Computed values

crystal, symmetry, case, method, remark, result
cubic Sc₄Ir₇Ga₆, Im3̄m, -, r2SCAN, "metallic, and in good metals electrons carry most of the heat", Pugh ratio (K/G) 2.32; longitudinal wave velocity 4.87 km s⁻¹; transverse acoustic velocity 2.55 km s⁻¹; average elastic wave velocity v_m 2.85 km s⁻¹; Θ_D 337 K; κ_min 0.88 W m⁻¹ K⁻¹
tetragonal La₂ZnIn, P4/mmm, -, r2SCAN, "metallic, and in good metals electrons carry most of the heat", Pugh ratio (K/G) 2.04; longitudinal wave velocity 3.49 km s⁻¹; transverse acoustic velocity 1.90 km s⁻¹; average elastic wave velocity v_m 2.12 km s⁻¹; Θ_D 206 K; κ_min 0.43 W m⁻¹ K⁻¹
orthorhombic NH₄PH₂S₂, Cmme, -, r2SCAN+rVV10, -, electron density-of-states effective mass 1.1 m₀; conduction-band effective DOS at room temperature 2.9e+19 cm^-3; energy difference between the first and second conduction bands 0.18 eV; effective mass (holes) 0.84 m₀; hole density-of-states effective mass 1.8 m₀; effective valence band density of states (300 K) 6.3e+19 cm^-3
Ho5Pd2In4, Pbam, -, r2SCAN, -, average atomic basin volume of holmium from Bader analysis 18.0 Å³; average atomic basin volume of palladium from Bader analysis 25.0 Å³; average atomic basin volume of indium from Bader analysis 30.4 Å³
monoclinic C₁₈H₆Ag₂N₁₄, P2₁/c, -, r2SCAN+rVV10, -, average electron effective mass 19.00 m₀
tetragonal EuAg₄In₈, I4/mmm, -, r2SCAN, -, intraband plasma frequency 4.52 eV; square root of the mean-square Fermi velocity 7.52 ×10⁵ m/s; interconnect figure of merit ρλ 19.4 ×10⁻¹⁶ Ω m²; minimum unscreened plasma frequency 4.49 eV; Drude plasma energy (maximum over directions) 4.59 eV; product of bulk resistivity and mean free path (ρ_0λ) along the optimal axis 18.6 ×10⁻¹⁶ Ω m²
orthorhombic Pd₂Au, Immm, -, r2SCAN, -, EFG V_zz (Pd) 1.39 ×10²¹ V/m²; η of the EFG at Pd 0.60; modulus of the palladium nuclear quadrupole coupling e²Qq/h 22.2 MHz; highest ν_NQR(Pd) 6.26 MHz
orthorhombic KYbFeO₃, Cmcm, -, HSE06, -, calculated E_g 2.4 eV
triclinic Cs₆U₅O₁₂(AsO₄)₄, P1̄, -, r2SCAN + spin-orbit coupling, -, valence-band spin-splitting energy 0.00 meV; coefficient α of the SOC-induced valence-band spin splitting 0.00 eV Å; SOC-induced conduction-band spin splitting 0.00 meV; k-linear conduction-band spin-splitting coefficient 0.00 eV Å
half-Heusler MgPdSb, -, -, r2SCAN, -, interband imaginary permittivity ε″ at 0.5 eV 18; interband imaginary permittivity ε″ at 0.75 eV 16; interband imaginary permittivity ε″ at 1 eV 5.0; interband imaginary permittivity ε″ at 1.25 eV 2.7; interband imaginary permittivity ε″ at 1.5 eV 1.8; interband imaginary permittivity ε″ at 2 eV 0.85
BaMg9In3, C2/m, -, r2SCAN, -, average volume per atom 25 Å³ per atom
BaSn2P2, R-3m, -, r2SCAN+rVV10, -, DOS at the Fermi level 0.014 per eV per atom
Li6O(PO4)Cl, F-43m, -, HSE06, -, calculated minimum direct band gap 7.29 eV; calculated fundamental gap including spin–orbit effects 7.28 eV
monoclinic Ca₂Zn₃In, Cm, -, r2SCAN, -, 450 nm reflectance 59 %; 550 nm reflectance 67 %; 633 nm reflectance 67 %; 650 nm reflectance 66 %
monoclinic C₉H₁₂O₃S, P2₁, -, r2SCAN+rVV10, -, elastic stiffness constant C11 22.4 GPa; elastic stiffness constant C12 8.9 GPa; elastic stiffness constant C13 12.2 GPa; elastic stiffness constant C22 18.1 GPa; elastic stiffness constant C23 9.8 GPa; elastic stiffness constant C33 17.8 GPa
trigonal Bi₂Sn₂S₅, P3̄m1, -, r2SCAN+rVV10, -, elastic stiffness constant C11 94.7 GPa; elastic stiffness constant C12 28.0 GPa; elastic stiffness constant C13 25.3 GPa; elastic stiffness constant C33 47.0 GPa; elastic stiffness constant C44 23.9 GPa; elastic stiffness constant C14 -11.7 GPa
monoclinic Pd₂Ag₃Au₂, C2/m, -, r2SCAN, -, total DOS at the Fermi energy calculated with SOC 0.29 per eV per atom
hexagonal MgNbB₄, P6/mmm, -, r2SCAN, -, 450 nm reflectance 41 %; 550 nm reflectance 45 %; 633 nm reflectance 52 %; 650 nm reflectance 52 %
orthorhombic Ba₃Pd₄Al₄, Immm, -, r2SCAN, -, average volume per atom 23 Å³ per atom
orthorhombic Sm₃OsO₇, Cmcm, recoil-free γ-ray resonance absorption by osmium-189, r2SCAN, -, Os Mössbauer isomer shift with respect to the ¹⁸⁹Ir source -0.10 mm/s
triclinic C₁₂H₁₂CuN₁₀O₆, P1̄, -, HSE06, -, max. abs. magnetic moment per Cu atom (within atomic spheres) 0.73 μ_B
cubic TlCrBr₃, Pm3̄m, -, r2SCAN+U+rVV10, -, EFG V_zz (Tl) 0.00 ×10²¹ V/m²; EFG V_zz (Cr) 0.00 ×10²¹ V/m²; EFG V_zz (Br) 25.2 ×10²¹ V/m²; η of the EFG at Br 0.00; modulus of the bromine nuclear quadrupole coupling e²Qq/h 188 MHz; highest ν_NQR(Br) 94.0 MHz
orthorhombic SrSnOSe, Pnma, -, r2SCAN, -, r²SCAN energy gap without spin-orbit interaction 1.78 eV
Cu2Au2Si, Fmm2, -, r2SCAN, -, real part of the dielectric function at 633 nm 0.28; imaginary part of the dielectric constant at a wavelength of 633 nm 31